Crystal, Space group, Case, Method, Remark, Result
InGaZnO₄, "P2/m, no. 10", "F–F defect pair (F_O–Fᵢ), Ga and Zn ordered in rows, charge +1, spin 1/2, on the O site with 2 Ga and 2 Zn at a mean 1.99 Å, about C1 symmetry, nucleus: In with 6 O at 2.16 to 2.23 Å, 5.15 Å from the atom with the most spin", r²SCAN on HSE06 geometries, the isotropic part lacks core polarization, A_iso(¹¹⁵In) -9.78 MHz; ¹¹⁵In dipolar hyperfine coupling T (A∥ = A_iso + 2T) -0.18 MHz
4H-SiC, P63mc, "interstitial N next to interstitial O, 4H polytype, charge 0, spin 1/2, about Cs symmetry, nucleus: C with 4 Si at 1.84 to 1.93 Å, 3.14 Å from the atom with the most spin, mean of 2 alike", DD-PBE0 on HSE06 geometries, this charge is never the stable one, carbon-13 contact hyperfine coupling 27.5 MHz; dipolar ¹³C hyperfine coupling constant T (A∥ = a_iso + 2T) 4.22 MHz; spin-up minus spin-down electron count in the atom's Voronoi cell 0.040 electrons
amorphous TiO₂ with 4.1×10¹⁴ OH/cm², -, "reaction O-H* + MoO2Cl2 → O-MoOCl2(OH)*, 1.46 nm² supercell", rev-vdW-DF2//r²SCAN+rVV10, not checked against measurements; one patch of a glass that a learned potential made, ΔEr for forming the adsorbed products from the non-interacting reactants -0.94 eV
non-polar orthorhombic (Pbcn) HfO2 with Bi on 6.25% of the cation sites and compensating vacancies on 1.56% of the O sites, -, "stress-free, one quasi-random Hf30Bi2O63 cell", r²SCAN+rVV10, -, "mean Bi charge state from Bader partitioning, positive for electron loss 1.99 e; mean Hf charge state from Bader partitioning, positive for electron loss 2.73 e; mean O charge state from Bader partitioning, positive for electron loss -1.36 e"
TaNiGe, "Pnma, no. 62", "r2SCAN-relaxed structure, b < a < c", r²SCAN + SOC + Boltzmann transport with a constant mean free path, not checked against measurements, "transverse ordinary magnetoresistance Δρ/ρ0 (three-axis mean, B × mean free path = 100 T·nm) 2.2 %; transverse ordinary magnetoresistance Δρ/ρ0 (three-axis mean, B × mean free path = 1000 T·nm) 49 %; orbital Δρ/ρ (B ∥ I, three-axis average, Bℓ = 100 T nm) 0.71 %; orbital Δρ/ρ (B ∥ I, three-axis average, Bℓ = 1000 T nm) 14 %"
one copper adatom on a 1×1 commensurate silver overlayer two atomic layers thick on Mo(110), -, -, transition-state theory on PBEsol with r²SCAN+rVV10's prefactor, "not checked against measurements; the added element's arrangement is assumed; the prefactor is assumed, and may be tenfold off", per-path rate constant for adatom exchange with a surface atom at 25 °C 0.061 s⁻¹; per-path rate constant for adatom exchange with a surface atom at 100 °C 35 s⁻¹; per-path rate constant for adatom exchange with a surface atom at 250 °C 48000 s⁻¹; per-path rate constant for adatom exchange with a surface atom at 400 °C 2.6e+06 s⁻¹
"substrate-free ZrO₂ film 8 cation layers thick, cut parallel to the (101) plane of the tetragonal P42/nmc crystal", -, "reference cell for hkl: 3.6 × 3.6 × 5.2 Å, adsorbate loading per face: 4 H₂O per 45 Å²", r²SCAN+rVV10, not checked against measurements, "ECN of cation layer 1 from each surface, averaged over the two sides 6.1; ECN of cation layer 2 from each surface, averaged over the two sides 6.5; ECN of cation layer 3 from each surface, averaged over the two sides 6.6; ECN of cation layer 4 from each surface, averaged over the two sides 6.6"
bare W(110) slab, -, "reaction Mo(PhEt)2 → C16H19Mo* + H* (by C-H scission; Mo(PhEt)2 = bis(ethylbenzene)molybdenum) at a full inhibitor layer of acetic acid (bound by AcOH → C2H3O2* + ½ H2; 7.4 per nm²), less one molecule per cell,, surface cell area 1.48 nm², p = 10 Pa", transition-state theory on r²SCAN+rVV10, not checked against measurements; an unconfirmed saddle; assumes that the H is carried off; with estimated vibrations, "log10(r_net / s⁻¹) per site at 150 °C, competing reactions neglected -15.5; log10(r_net / s⁻¹) per site at 250 °C, competing reactions neglected -13.1; log10(r_net / s⁻¹) per site at 350 °C, competing reactions neglected -11.5"
YCu₂Si₂, "I4/mmm, no. 139", -, DFT-HSE06, not checked against measurements, "(ρ₀λ)_a, constant mean free path 17.3 ×10⁻¹⁶ Ω m²; (ρ₀λ)_c, constant mean free path 15.0 ×10⁻¹⁶ Ω m²; ρλ averaged over directions at constant λ 16.5 ×10⁻¹⁶ Ω m²"
"bare tetragonal SrTiO3(001), SrO-ended", -, "etch step CF4(g) → CF3 (on 1 O and 1 Sr) + F (on 4 Sr and 1 Ti) (CF4 breaking its C-F bond), 1.21 nm² cell", RPBE//r²SCAN+rVV10, not checked against measurements, "forward activation barrier starting from the adsorbed reactant 1.79 eV; apparent activation barrier relative to the separated reactants 1.88 eV; Eb,rev 4.81 eV; overall barrier (largest rise from any state to a later one) 1.88 eV"
zinc blende ZnO with uncompensated vacancies on 6.25% of the O sites, -, "supercell of Zn₄₈O₄₅, σij = 0 for all components", DFT-PBEsol, not checked against measurements, a-axis lattice constant 4.503 angstrom
reaction Ta((CH3)3CN)(CH3NCH2)(N(CH3)2)2* → Ta((CH3)3CN)(N(CH3)2)2* + CH3NCH2* on Al-terminated Al3Ta(110), -, -, harmonic transition-state theory on rev-vdW-DF2, this method missed its lab check on barriers; the saddle has no imaginary mode on a rigid slab, "base-10 logarithm of the forward reaction rate constant in s⁻¹ at 200 °C 2.0; base-10 logarithm of the forward reaction rate constant in s⁻¹ at 300 °C 4.1; base-10 logarithm of the forward reaction rate constant in s⁻¹ at 400 °C 5.6; log₁₀(k_−1/s⁻¹), reverse step, per site with θ = 1 for each reacting adsorbate, T = 300 °C 4.6"